Computed values

crystal	space group	system	theory	remark	result
tetragonal (P4mm) BaTiO3(001) sandwiched between short-circuited Pt(001) electrodes	-	17 cation planes thick, ending in TiO2, fcc Pt strained to fit the film, abrupt single-domain model, with Nb in place of all the outermost cations at its top interface, polarized toward the top interface, reached by spontaneous reversal from the opposite polarity	HSE06 band edges on the r²SCAN+rVV10 line-up	this method missed its lab check	electron Schottky barrier height with polarization pointing away from the interface 0.82 eV; conduction-band offset from the electrode Fermi level (P toward the interface) 1.09 eV; Φ_p (P pointing away from the interface) 2.52 eV; φ_Bp at the interface where P points from the film into the electrode 2.25 eV
amorphous InGaO_x (In/Ga = 1/5)	-	O atom (of a hydroxyl; neighbours Ga at 1.93 Å (which has 4 O), Ga at 2.03 Å (5 O), In at 2.46 Å (6 O); H at 0.997 Å; 1.0 Å from the defect) at interstitial H (charge +1; as a hydroxyl; nearest metals Ga at 2.5 Å, In at 2.6 Å, Ga at 2.6 Å, Ga at 2.7 Å and In at 2.8 Å)	LAK on r²SCAN geometries	such values missed their lab check; a learned potential made the glass	¹⁷O C_Q -5.04 MHz; asymmetry η_Q of the quadrupole coupling tensor 0.51
dissociation of adsorbed RhH(CO)4 into adsorbed Rh(CO)4 and H on CO-precovered Rh(111) (7.9 CO per nm²)	-	cell cross-section 1.01 nm^2	harmonic transition-state theory on RPBE//rev-vdW-DF2	a bond is so stretched that an adsorbate may be little more than its pieces; a ligand is bound by another atom than usual; a pose with a barely broken bond is lower; an adsorbed state may be short-lived; only an estimate, as no saddle converged; may be too fast, as any rise to the separated fragments isn't counted	log10 of the forward rate constant in s⁻¹ at 200 °C 13.0; log10 of the forward rate constant in s⁻¹ at 300 °C 13.1; log10 of the forward rate constant in s⁻¹ at 400 °C 13.1
clean (110) surface of InAs	-	W atom (in F5W; bonded to 5 F, and to As of the surface) of the adsorbed product of the step WF6 → WF5* + F*, adsorption density 0.64 nm⁻²	HSE06 ΔSCF on r²SCAN+rVV10 geometries	not checked against measurements; the product may have lower forms; less sure, as electrons probably drifted into a level that the hole pulls down; less sure for a transition metal in a compound	W 4f7/2 XPS peak shift in binding energy, referenced to W with 6 bonded F neighbours in WF6 vapour -6.02 eV
IrSi	Pnma	Br_i, other low-energy Br position, neighbour shell 4 Ir/5 Si, with host Si/Ir displaced from ideal sites, 1.07 Å from the nearest ideal Ir site	DFT-r2SCAN	not checked against measurements; the lowest interstitial has a host atom off its site, which may take a high barrier to reach; the small cell strains the interstitial, raising its energy	energy relative to the most stable r2SCAN site (Br with 6 Ir and 3 Si neighbors, host Si displaced off the lattice sites) excluding zero-point energy 0.06 eV
the aqueous cleavage of the Si-O bond of Si(OH)F2-OSi(OH)3 (a cluster model of SiO2) by H2F3⁻	-	3 further explicit waters, etchant at 1 mol/L, associative path	LC-ωPBE-D3(BJ)/SMD//B3LYP-D4	this method missed its lab check	G(reactant complex) − G(separated reactants) at 25 °C -1.2 kJ mol⁻¹; relative Gibbs energy of TS1 (Si-F formation, 25 °C, separated reactants taken as zero) 21.8 kJ mol⁻¹; ΔG(INT1, adduct) at 25 °C relative to separated reactants -2.2 kJ mol⁻¹; G_rel of the 2nd TS (H transfer, 25 °C, reference: reactants at infinite separation) 5.8 kJ mol⁻¹; relative free energy at 25 °C of the adduct formed as the second intermediate, with the sum of the isolated reactants set to zero -7.9 kJ mol⁻¹; ΔG‡ of TS3 for Si–F formation with H transfer at 25 °C, measured from the separated reactants 22.6 kJ mol⁻¹
transition state of the gas-phase ligand exchange Cu(iPr-amd) + SiCl4 → CuCl + SiCl3N(C(CH3)(NCH(CH3)2))(CH(CH3)2)	-	singlet path; iPr-amd: N,N'-diisopropylacetamidinate	ωB97X-D3(BJ)	-	r_Cu–N (breaking bond) 2.00 angstrom; Mayer bond order of the scissile copper–nitrogen bond 0.77; r_Si–Cl (breaking bond) 2.09 angstrom; Mayer bond order of the scissile silicon–chlorine bond 1.01; Cu-Cl distance (forming bond) 2.33 angstrom; Mayer bond order of the incipient Cu···Cl bond 0.37
β-Si3N4(0001) (NH2: 6.0 nm⁻², NH: 6.0 nm⁻²)	-	band of the antisymmetric N-H stretch of weakly hydrogen-bonded NH2 bonded to Si (one mode per cell) at the reacting site before the step N-H* + SiHCl3 → N-SiHCl2* + HCl, supercell cross-section 1.5 nm²	rev-vdW-DF2	not checked against measurements	IR intensity per cell from the dynamic dipole normal to the surface 3.7 km/mol
a single Cu adatom on Cu(100) with Zr in a quarter of its top layer	-	-	DFT-PBEsol	not checked against measurements; the adatom is metastable, as it's lower once it enters or rearranges the surface; the adatom is partly embedded, or the surface buckles under it; the added element's arrangement is assumed	surface exchange barrier 0.285 eV
amorphous InZnO_x (In/Zn = 2/1)	-	In atom (bonded to 6 O; 3.72 Å from the defect) at an O vacancy with one H 3.7 Å away (charge -1; as H on metal; the missing O was bonded to 1 In and 2 Zn; the metals nearest to the vacant site are Zn at 1.7 Å, In at 1.8 Å, Zn at 1.8 Å, Zn at 3.0 Å and In at 3.4 Å)	HSE06 on r²SCAN geometries	such values missed their lab check, which had only other elements; a learned potential made the glass; it may ionize in a larger cell; metals trap two of the electrons, and in HSE06 such forms are almost never as stable as charge +1	¹¹⁵In C_Q 200 MHz
gaseous TaO(OH)(OtBu)2	-	name: bis(tert-butoxo)(hydroxo)oxotantalum	binary-encounter-Bethe (BEB) theory on Hartree-Fock orbitals with an ωB97M-V threshold	not checked against measurements	total electron impact ionisation cross-section at 12 eV 0.191 Å²; total electron impact ionisation cross-section at 15 eV 1.78 Å²; total electron impact ionisation cross-section at 20 eV 7.77 Å²; total electron impact ionisation cross-section at 30 eV 17.5 Å²; total electron impact ionisation cross-section at 50 eV 26.6 Å²; total electron impact ionisation cross-section at 70 eV 29.2 Å²
amorphous InGaZnO_x (In/Ga/Zn molar ratio 3/1/1)	-	O atom (bonded to 2 In, 1 Ga and 1 Zn; 3.04 Å from the defect) at an O vacancy (charge 0; the missing O was bonded to 1 In and 2 Ga; nearest metals In at 1.4 Å, Ga at 1.8 Å, Ga at 2.3 Å, In at 3.5 Å and In at 3.5 Å)	DFT-r2SCAN	not checked against measurements; a learned potential made the glass; it may ionize in a larger cell; with the core hole its sign may differ	O 1s binding energy shift in the initial-state approximation, relative to the O mean in the pristine film -0.39 eV; initial-state O 1s core-level binding energy shift relative to the same atom in the defect-free structure -0.01 eV
zinc-blende-type GaN alloyed with Mg and Mo at cation fractions of 25% and 8.33%, respectively	-	0 GPa, Ga32Mg12Mo4N48 quasirandom supercell, single configuration	DFT-PBEsol	not checked against measurements	energy above the wurtzite phase -17.2 meV per formula unit
TiCl4 adsorbed on Si-terminated C54-TiSi2(111) precovered with 17.6 H per nm²	-	1.36 nm² cell	rev-vdW-DF2	the surface itself rearranges; the layer has a lower arrangement that the search missed; the search may have missed a lower arrangement of the layer; may include a further rebuilding of the surface	net charge of the adsorbed species by Bader analysis -0.11 e; ΔWF on adsorption 0.43 eV; largest harmonic frequency of the adsorbed species 462 cm⁻¹
monoclinic HfO2	-	Cr_Hf, q = -1, 3 unpaired spins	DFT-HSE06	-	4th shortest Cr–O interatomic distance 2.08 angstrom; k_stretch(Cr–O) for the 4th nearest O 0.7 eV/Å²; 5th shortest Cr–O interatomic distance 2.14 angstrom; k_stretch(Cr–O) for the 5th nearest O -0.5 eV/Å²; 6th shortest Cr–O interatomic distance 2.20 angstrom; k_stretch(Cr–O) for the 6th nearest O -1.5 eV/Å²
the reactant complex of the gas-phase oxidative addition TaHCp2 + Cl2 → TaHCp2Cl2	-	triplet	ωB97X-D3(BJ)	-	entropy minus the summed entropies of the isolated reactants, all at 1 bar and 298 K -124.8 J/(mol K); Hirshfeld fragment charge (first reactant) -0.07 e; net unpaired spin population on the atoms from the first reactant 1.98
tetragonal (P4mm) PbZr0.5Ti0.5O3(001) sandwiched between short-circuited Cr(001) electrodes	-	16 cation planes thick, ending in (Zr,Ti)O2 below and PbO above, ordered alloy, bcc Cr strained to fit the film, abrupt single-domain model	r²SCAN+rVV10	not checked against measurements; carriers spilled into the film in r2SCAN+rVV10, so barriers and fields reflect a pinned band edge, not the interface	V_top for equally stable P↑ and P↓ states (first order) -0.10 V
amorphous GaZnO_x (Ga/Zn = 1/2)	-	O atom (bonded to 1 Ga and 3 Zn; 3.29 Å from the defect) at interstitial H (charge +1; as a hydroxyl; nearest metals Zn at 2.3 Å, Zn at 2.4 Å, Ga at 2.5 Å, Zn at 2.5 Å and Zn at 2.5 Å)	DFT-r2SCAN	not checked against measurements; a learned potential made the glass; without the cell's charged background, about 0.2 eV higher per unit of positive charge; with the core hole its sign may differ	O 1s binding energy shift in the initial-state approximation, relative to the O mean in the pristine film 0.90 eV; initial-state O 1s core-level binding energy shift relative to the same atom in the defect-free structure 0.12 eV
hydroxylated α-cristobalite SiO2(101) (single silanols, 4.9 OH/nm²)	-	band of the antisymmetric deformation of CH3 bonded to Si (6 modes per cell) at the reacting site before the step O-SiMe3* + HfCl4 → O-HfCl3* + SiMe3Cl (earlier: SiMe3(NMe2) binds at O-H and loses NMe2 as HNMe2), supercell cross-section 1.6 nm²	rev-vdW-DF2	not checked against measurements	IR intensity per cell from the dynamic dipole normal to the surface 9.1 km/mol
amorphous In-Ga-Zn oxide (In:Ga:Zn = 1:2:1)	-	O atom (bonded to 2 In and 1 Ga; 3.21 Å from the defect) at an O vacancy (charge 0; the missing O was bonded to 2 In and 1 Ga; nearest metals Zn at 1.5 Å, Ga at 1.8 Å, In at 2.2 Å, In at 2.4 Å and In at 3.7 Å)	LAK on r²SCAN geometries	such values missed their lab check; a learned potential made the glass	¹⁷O C_Q 5.78 MHz
7-cation-layer α-Al2O3(0001) slab (corundum, R-3c) in vacuum	-	1 indium in place of aluminum per 78 Å² cell, second cation layer, clean surfaces, 2×2, Miller indices from a 4.8×4.8×13.0 Å cell	r²SCAN+rVV10	not checked against measurements; the k-mesh can miss a band edge	ionization energy (IE) on the side nearer the dopant atoms 6.43 eV; IP (far surface) 6.55 eV; χ (dopant-side surface) 1.37 eV; far-side electron affinity 1.49 eV; calculated bandgap energy (counting any surface states) 5.06 eV
adsorbate-free Co(0001)	-	surface Co atom (bonded to 9 Co, and to N and 2 Si of the adsorbate; level with the adsorbate-free surface's top heavy atom) beside intact adsorbed trisilylamine, adsorption density 1.19 nm⁻²	RPBE ΔSCF on r²SCAN+rVV10 geometries	its lab check passed, but had no case like this; its calibration, in a metal, may not carry over; at best metastable, as a reacted form is lower; about the mean of a spin-split line	Co 2p3/2 core-level binding energy relative to E_F (calibrated against one experimental peak) 778.22 eV
amorphous InGaZnO_x (In/Ga/Zn molar ratio 1/1/2)	-	O atom (bonded to 1 In and 2 Ga; 3.35 Å from the defect) at an O vacancy holding one H (charge -1; as H on metal; the missing O was bonded to 1 Ga and 2 Zn; nearest metals Zn at 1.6 Å, Ga at 1.7 Å, Zn at 2.1 Å, Zn at 3.2 Å and Ga at 3.3 Å)	DFT-r2SCAN	not checked against measurements; a learned potential made the glass; it may ionize in a larger cell; metals trap two of the electrons, and in HSE06 such forms are almost never as stable as charge +1; without the cell's charged background, about 0.2 eV higher per unit of positive charge; with the core hole its sign may differ	O 1s binding energy shift in the initial-state approximation, relative to the O mean in the pristine film 0.20 eV; initial-state O 1s core-level binding energy shift relative to the same atom in the defect-free structure -0.32 eV
gas-phase PH3 activation by RhCl(CO)2 through oxidative addition to yield RhH(PH2)Cl(CO)2	-	-	PBE0-D3(BJ)//ωB97X-D3(BJ)	the same calculation in ωB97M-V missed its lab check on activation energies	H(TS) − H(separated reactants) at 298 K on the singlet (S = 0) surface -44.0 kJ mol⁻¹
In on P's site near the interface of Al2O3 on In-terminated InP(001)	-	7.8 Å into the InP from interface 2, the lower cation-terminated (001) face of InP against Al2O3, at a site bonded to 4 In	DFT-HSE06	one site in one model; this method missed its lab check	defect level above the InP VBM for a change of charge from 0 to -1 with atoms frozen in the initial-state geometry 1.21 eV; Franck-Condon shift in the final state of the 0 → -1 charge transition 0.27 eV; defect level above the InP VBM for a change of charge from -1 to 0 with atoms frozen in the initial-state geometry 0.70 eV; Franck-Condon shift in the final state of the -1 → 0 charge transition 0.24 eV; total mass-weighted displacement, 0/-1 3.5 amu^½ Å
hydroxyl-covered wurtzite-type ZnO(0001) bearing 5.6 bridge-bonded OH groups per square nanometer	-	B atom (bonded to 3 Cl, and to O of the surface) of intact adsorbed BCl3, adsorption density 0.92 nm⁻²	r²SCAN+rVV10	the slab has an unscreened polarization field; at best metastable, as a reacted form is lower; a bond of the surface opens	shortest B–Cl bond length 1.82 angstrom; longest B-Cl bond distance 2.05 angstrom; distance from adsorbate B to the bonded surface O atom 1.35 angstrom; height relative to the topmost heavy atom of the surface before adsorption 1.4 angstrom
initially bare rutile GeO2(110), after replacing 2.8 O per nm² by S	-	reaction O(surface) + H2S(g) → S(surface) + H2O(g), 1.07 nm² cell	RPBE//r²SCAN+rVV10	not checked against measurements; sensitive to the slab's thickness	avg. reaction energy, zero to current coverage 0.24 eV; ΔE_r averaged over the coverage interval starting at 1.9 nm⁻² and ending at this coverage 0.40 eV
elementary step Zn(C2H5)2* → Zn(C2H5)* + C2H5* over Mo(110) at a (Cp) precoverage of 2.3 per nm²	-	cell cross-section 1.75 nm^2	optB88-vdW//rev-vdW-DF2	the same calculation in rev-vdW-DF2 missed its lab check on clean surfaces' barriers; no saddle was found on the path; the clean surface's cell may differ in width	gas-referenced peak energy of the proposed pathway relative to that on the bare surface 0.19 eV
Mo(110)/wz-Al0.67Sc0.33N(0001)/Mo(110) heterostructure under short-circuit conditions	-	8 cation planes thick, ordered alloy with zigzag chains of the rarer cation, bcc Mo strained to fit the film, abrupt single-domain model, with 1/3 N removed and 1/3 O added for each outermost cation at its top interface, polarized toward the top interface	PBEsol on r²SCAN+rVV10 geometries	not checked against measurements; includes any change in the interface's reconstruction	uncorrected N-exchange energy of the interface with respect to the stoichiometric interface, N2 and O2 at 0 K -2.95 eV per N replaced
4H-SiC	-	C_i–O_i complex, 4H polytype, charge -1, Cs symmetry, local vibrational mode: the highest of 5 found about its light atoms, mainly a stretch of C-C	HSE06 at r²SCAN's lattice	-	harmonic wavenumber 1417 cm⁻¹
amorphous InGaO_x (In/Ga = 3/1)	-	O atom (bonded to 3 In; 3.08 Å from the defect) at interstitial H (charge -1; as H on metal; nearest metals In at 1.8 Å, In at 2.0 Å, Ga at 2.9 Å, In at 3.1 Å and In at 3.3 Å)	DFT-r2SCAN	not checked against measurements; a learned potential made the glass; usually not the lowest form at this charge; without the cell's charged background, about 0.2 eV higher per unit of positive charge; with the core hole its sign may differ	O 1s binding energy shift in the initial-state approximation, relative to the O mean in the pristine film -0.39 eV; initial-state O 1s core-level binding energy shift relative to the same atom in the defect-free structure 0.16 eV
amorphous InGaZnO_x (In/Ga/Zn molar ratio 1/4/1)	-	O atom (bonded to 2 In, 1 Ga and 1 Zn; to 1 In, 1 Ga and 1 Zn without the defect; 2.68 Å from the defect) at an O vacancy holding two H (charge +2; as one H on metal and a hydroxyl; the missing O was bonded to 1 In, 1 Ga and 2 Zn; nearest metals Zn at 1.9 Å, Zn at 2.0 Å, Ga at 2.2 Å, In at 2.4 Å and Ga at 3.5 Å)	DFT-r2SCAN	such values missed their lab check; a learned potential made the glass; the structure isn't a minimum in HSE06; the sign means little, as η is near 1	¹⁷O C_Q 3.88 MHz; asymmetry η_Q of the quadrupole coupling tensor 0.90